DFT results

Zr2AgAuCd4 [Amm2, no. 38] (same cell size and shape as Zr2AgAuZn4) was studied in SOGGA, where its average DOS within approximately ±0.2 eV of the Fermi level equals 0.463 states/eV per atom.
Co3Pd2Si5 [P4/mmm, no. 123] was studied in PBEsol, where its formation energy from the elements equals -0.4 eV atom⁻¹.
Within PBEsol, MnCu4Al5 [P4/mmm, no. 123] (same cell size and shape as MnCu4Zn5) is found to have a ⟨dNN⟩ of 2.562 Å and a mean Al-site bond distance (CN = 12) of 2.602 Å.
Cs2NaVClF5 [I4mm, no. 107] (AFM, alternating (101) planes) was studied in r2SCAN, where its net spin moment equals 0.0 μB/atom.
C4H10 [P21/c] (at 1 GPa) was studied in GLLB-SC (remark: doubtful), where its harmonic average of the effective mass of holes over crystal directions equals 4.453 m0.
NiBiF5 [C2/c, no. 15] (spiral order, spins rotating in 90° steps) was studied in LDA+U, where its maximum atom-resolved spin moment equals 1.706 μB and its ΔE with respect to the FM-start solution equals -7.955 meV per Ni atom.
CuGeF4 [C2/c, no. 15] (at p = 6 GPa) was studied in HSE06, where its calculated Eg equals 2.9 eV.
Al3N2As [I-4m2, no. 119] (-0.75% equibiaxial strain in (001)) was studied in r²SCAN+D4, where its average DOS within approximately ±0.2 eV of the Fermi level equals 0.060 states/eV per atom.
Within r2SCAN, ordered Ba0.5Ca0.5Al2Se2Te2 [C222, no. 21] is found to have an onset energy of strong light absorption (abs. coeff. 10/μm) of 3.421 eV, a reflectance (589 nm) of 20.48 %, a real refractive index (589 nm) of 2.654, a k (589 nm) of 0.000, a real refractive index (193 nm) of 1.828 and a k (193 nm) of 2.104.
CaMg [Pm-3m] was studied in HSE06, where its stiffness matrix element C44 equals 27.03 GPa, its ν_VRH equals 0.245, its longitudinal sound speed in the polycrystalline material equals 5.230 km/s, its transverse wave speed cT in a polycrystalline solid equals 3.039 km/s and its elastic-constant Debye temperature TD equals 317.0 K.
Within r2SCAN, RbSbTe2 [R3m, no. 160] is found to have a harmonic average of the effective mass of holes over crystal directions of 1.023 m0, a GH of 15.43 GPa, a Young's modulus E in the Hill approximation of 39.08 GPa, a stiffness matrix element C11 of 47.25 GPa and a stiffness matrix element C12 of 17.63 GPa.
silica [I4_1/amd, no. 141] (anatase-type starting geometry) was studied in PBEsol, where its formation energy from the elements equals -2.7 eV atom⁻¹. Experiment gives SiO2 (α-quartz) a formation enthalpy of -910.7 kJ/mol, or -3.146 eV/atom (298 K, assessed for consistency with phase equilibria).
Within HSE06, Li7In [P-1] is found to have an average volume per atom of 19 Å³/atom.
LaAuZnSb2 [P3m1, no. 156] (same cell size and shape as LaAuZnAs2) was studied in r2SCAN, where its ⟨dNN⟩ equals 2.689 Å and its average Sb-site bond length (first coordination sphere) equals 2.760 Å.
VSn2S2Te2Se2 [C2/m, no. 12] was studied in PBEsol+SOC, where its average DOS within approximately ±0.2 eV of the Fermi level equals 0.525 states/eV per atom, its maximum atom-resolved spin moment equals 0.973 μB and its maximum absolute m_orb over all atomic sites equals 0.043 μB.
C8H9NSe [P-1, no. 2] (at p = 1.5 GPa) was studied in rVV10, where its frequency of the lowest Γ-point optical mode (negative values denote imaginary frequencies) equals 55.59 cm⁻¹.
ScTi2NiO6 [R3, no. 146] was studied in r2SCAN, where its net spin moment equals 0.1 μB/atom.
CuSnBi [I4mm, no. 107] was studied in r²SCAN+rVV10, where its average DOS within approximately ±0.2 eV of the Fermi level equals 0.411 states/eV per atom.
NiPdSn2S6 [Cm, no. 8] was studied in SCAN0, where its calculated Eg^dir equals 3.257 eV.
Ni5Cu4In2Sb [P3m1, no. 156] was studied in revTPSS, where its average DOS within approximately ±0.4 eV of the Fermi level equals 0.660 states/eV per atom.
Hf2Zr2S7Se [P3m1] (-1% uniaxial strain along [0001]) was studied in mTASK, where its harmonic average of the effective mass of holes over crystal directions equals 0.372 m0.
Within r²SCAN+rVV10, ordered W0.5Mo0.5Se0.75Te1.25 [Cm, no. 8] is found to have a harmonic average of the effective mass of holes over crystal directions of 1.191 m0.
Na2MgSiS4 [I-42m, no. 121] was studied in PBEsol, where its stiffness matrix element C13 equals 15.30 GPa, its stiffness matrix element C33 equals 114.4 GPa, its stiffness matrix element C44 equals 8.30 GPa, its ν_VRH equals 0.321, its longitudinal sound speed in the polycrystalline material equals 4.757 km/s and its transverse wave speed cT in a polycrystalline solid equals 2.442 km/s.
Co2AgAl3 [P3m1] was studied in EAM (force field), where its average volume per atom equals 15 Å³/atom.
AuRuNiSi3 [Pm] was studied in PBEsol, where its formation energy from the elements equals -0.4 eV atom⁻¹.
BaSr2Ti3O9 [P4/mmm, no. 123] (+3% equibiaxial strain in (100)) was studied in PBEsol, where its calculated Eg equals 1.6 eV.
Within PBEsol, Mo3Ir4Co [Cmm2, no. 35] is found to have an average volume per atom of 14 Å³/atom.
ordered Hf0.8Zr0.2S1.2Se0.8 [P3m1, no. 156] (at p = 1 GPa) was studied in HLE16, where its harmonic average of the effective mass of holes over crystal directions equals 0.404 m0.
Ti8Fe6CoIr [I4/mmm] was studied in PBEsol (remark: without LO-TO splitting), where its ω_max(Γ) equals 375 cm⁻¹.
Within PET-OMat-S (machine-learned potential), MgDy2S3 [P-3m1] is found to have a GH of 41.46 GPa, a Young's modulus E in the Hill approximation of 106.7 GPa, a stiffness matrix element C11 of 130.5 GPa, a stiffness matrix element C12 of 56.20 GPa, a stiffness matrix element C13 of 62.64 GPa and a stiffness matrix element C33 of 127.4 GPa.
Within HSE12, rock-salt ScN [Fm-3m] is found to have a calculated Eg of 1.2 eV. Measurements on ScN (Fm-3m) find a band gap of 0.9 eV.
Within HSE06, NaBe4As3 [R-3m, no. 166] is found to have a calculated Eg of 1.2 eV.